DFT results

Task: estimate the HSE06 hybrid DFT result for LaPTe (P2₁/m).
Answer: cell volume per atom 28 Å³ per atom

Task: estimate the r2SCAN meta-GGA result for ZrZn (Pm-3m).
Answer: mass density 7.09 g/cm3, energy above the lowest-energy combination of other phases -30 meV atom⁻¹, cohesive energy per atom 3.90 eV atom⁻¹ and electronic density of states at the Fermi level N(EF) 0.16 per eV per atom

Task: estimate the HSE06 hybrid DFT result for Ba₂Cd(BO₃)₂ (C2/m).
Answer: theoretical band gap Eg 5.2 eV

Task: estimate the DFT (PBE) result for Li₂Po (Fm3̄m).
Answer: mass density 4.88 g/cm3 and cohesive energy per atom 2.73 eV atom⁻¹

Q: What does HSE06 hybrid DFT give for BiBr (C2/m)?
A: The theoretical direct band gap is 1.44 eV.

Task: estimate the r2SCAN meta-GGA result for Ni₂SbTe (P6̄m2).
Answer: net magnetization 0.0 μB per atom

Q: What does r2SCAN+rVV10 give for Lu4FeI4 (Ibam)?
A: The net magnetization is 0.0 μB per atom.

Task: estimate the DFT (PBE) result for RbMoF₆ (P4₂/mcm).
Answer: heat of formation -2.7 eV atom⁻¹
Measurements on RbMoF6 (phase not stated) find a formation enthalpy of -2084 kJ/mol, or -2.7 eV/atom.